{"compound": "oxygen at the coherent interface between Rh(111) and Ru(0001)", "system": "Γ = 1/0.75 atoms/nm², 1:1 interface supercell, twisted by 0°, Ru lattice strained -0.6% and -0.6%", "method": "RPBE", "remark": "the same calculation in r2SCAN missed its lab check; an idealized interface, with no sites tried inside the Ru; the conductor would break within itself first", "change in ideal work of separation per segregant atom, Rice-Wang thermodynamic model, segregant on the Rh fracture surface (negative if embrittling) [eV]": -3.02}
{"compound": "S substituting for Si at the coincidence interface of C54 TiSi2(001) with two sheets of graphene", "system": "one solute atom per 0.59 nm², matched at 1:4 surface cells, rotated by 0.1°, graphene strained by -2.8% and -3.4%, with a the shortest axis and c the longest", "method": "r2SCAN+rVV10", "remark": "the same calculation in r2SCAN missed its lab check; an idealized interface, with no sites tried inside the graphene", "solute-induced change in the work of separation per solute atom in the Rice-Wang model, solute on the TiSi₂ side after fracture (negative = embrittling) [eV]": -0.15, "solute effect on work of separation, ΔW_sep per unit area, solute on the TiSi₂ cleavage surface [J/m2]": -0.04}
{"compound": "P at the [1-210](20-21) STGB in hcp Ru (tilt axis [1-210], boundary plane (20-21))", "system": "Γ = 1/0.72 atoms/nm²", "method": "GGA-PBEsol", "remark": "only its sign in r2SCAN was checked against measurements", "Rice-Wang strengthening energy per solute atom (positive = strengthening, negative = embrittling), solute left at its as-cleaved site [eV]": -1.15}
{"compound": "solute Mn at the Σ9 (111)/(-1-15) asymmetric grain boundary ([1-10] tilt axis) in fcc copper", "system": "Γ = 1/1.00 atoms/nm²", "method": "r²SCAN", "remark": "only its sign was checked against measurements", "Rice-Wang strengthening energy per solute atom (positive = strengthening, negative = embrittling), solute in its most stable site on either fracture surface [eV]": 0.04, "change in ideal work of separation per area, solute in its most stable free-surface site on either side [J/m2]": 0.01}
{"compound": "Ru on the Si site at the Σ11 (113)[1-10] symmetric tilt grain boundary in fluorite CoSi₂", "system": "Γ = 1/0.94 atoms/nm²", "method": "r²SCAN", "remark": "not checked against measurements; the host has moments that may be an artifact; the fracture surfaces are metastable", "Rice-Wang strengthening energy per solute atom (positive = strengthening, negative = embrittling), solute left at its as-cleaved site [eV]": 0.72, "areal change in separation energy caused by the solute, with no solute rearrangement to other sites on the fracture surface [J/m2]": 0.12, "E_seg^FS (substitutional in bulk CoSi₂ → as-cleaved surface site, negative = bound) [eV]": -0.28}
{"compound": "Ru substituting for Al at the (101)[010] symmetric tilt grain boundary in θ-CuAl2", "system": "one solute atom per 0.92 nm²", "method": "GGA-PBEsol", "remark": "not checked against measurements; a lower structure of the clean boundary exists", "Rice-Wang strengthening energy per solute atom (positive = strengthening, negative = embrittling), solute in its most stable site on either fracture surface [eV]": 0.46}
{"compound": "C solute at the CSL-matched Cu(111)‖Ru(0001) interface", "system": "Γ = 1/0.72 atoms/nm², 13:12 interface supercell, twisted by 16.1°, Ru lattice strained -2.7% and -2.7%", "method": "GGA-PBEsol", "remark": "the same calculation in r2SCAN missed its lab check; an idealized interface, with no sites tried inside the Ru; the conductor would break within itself first", "change in ideal work of separation per segregant atom, Rice-Wang thermodynamic model, segregant on the Cu fracture surface (negative if embrittling) [eV]": 1.69}
{"compound": "interfacial F in the Rh(111)/SiO₂(0001) coincidence interface (crystalline SiO₂, α-quartz structure, O-terminated)", "system": "Γ = 1/0.81 atoms/nm², 13:4 interface supercell, twisted by 13.9°, SiO₂ lattice strained -1.5% and -1.5%", "method": "RPBE", "remark": "the same calculation in r2SCAN missed its lab check; an idealized interface, with no sites tried inside the SiO2; a lower, rearranged form isn't counted; the fracture surfaces are metastable; the bare oxygen-rich face may have a lower form", "change in ideal work of separation per segregant atom, Rice-Wang thermodynamic model, segregant on the Rh fracture surface (negative if embrittling) [eV]": -2.00}
{"compound": "N at the Σ7 (321)[-111] symmetric tilt grain boundary in fcc Ir", "system": "one solute atom per 0.83 nm²", "method": "GGA-PBEsol", "remark": "only its sign in r2SCAN was checked against measurements", "Rice-Wang strengthening energy per solute atom (positive = strengthening, negative = embrittling), solute in its most stable site on either fracture surface [eV]": -2.17}
{"compound": "MoSi₂ (C11b), (103)[010] symmetric tilt GB, P on Si site", "system": "Γ = 1/0.99 atoms/nm²", "method": "GGA-PBEsol", "remark": "not checked against measurements", "Rice-Wang strengthening energy per solute atom (positive = strengthening, negative = embrittling), solute left at its as-cleaved site [eV]": -0.67}
{"compound": "Cu at the Σ7 (321)[-111] symmetric tilt grain boundary in fcc Al", "system": "one solute atom per 1.19 nm²", "method": "RPBE", "remark": "only its sign in r2SCAN was checked against measurements", "Rice-Wang strengthening energy per solute atom (positive = strengthening, negative = embrittling), solute in its most stable site on either fracture surface [eV]": 0.19}
{"compound": "Ti at the Cu(111)/TaN(0001) coincidence interface with N-terminated WC-type TaN", "system": "Γ = 1/0.66 atoms/nm², 4:3 interface supercell, twisted by 30°, TaN lattice strained -0.6% and -0.6%", "method": "RPBE", "remark": "the same calculation in r2SCAN missed its lab check; an idealized interface, with no sites tried inside the TaN; the two sides sheared, so it depends on the coverage; the fracture surfaces are metastable", "change in ideal work of separation per segregant atom, Rice-Wang thermodynamic model, segregant on the Cu fracture surface (negative if embrittling) [eV]": 3.04}